DFT results

MoOCl4* dissociation to MoCl4* + O* on Cl/Mo(110) with 5.3 Cl atoms/nm², 1.12 nm² cell | optB88-vdW//rev-vdW-DF2 (remark: the same calculation in rev-vdW-DF2 missed its lab check on clean surfaces' barriers; the layer rearranges into a higher form than its reference, and a lower one may exist; it may split as it lands; the saddle has no imaginary mode on a rigid slab; the barrier may be too low, as DFT didn't follow the whole path) | ETS − EIS, with the adsorbed reactant as initial state: 0.45 eV | reverse reaction barrier with respect to separately adsorbed products: 1.30 eV
elementary step RuO(OH)* + * → RuO* + OH* on Ru(10-11) | r2SCAN+rVV10//rev-vdW-DF2 (remark: the same calculation in rev-vdW-DF2 missed its lab check) | ETS − EIS, with the adsorbed reactant as initial state: 0.67 eV